DFT results

At the r²SCAN level, GdSn2 in Cmcm shows a magnitude of the spin contribution to the gadolinium magnetic moment in the presence of SOC of 7.14 Bohr magnetons. According to r²SCAN, CrTaHf in Imma has a magnitude of the spin contribution to the chromium magnetic moment in the presence of SOC of 2.17 Bohr magnetons.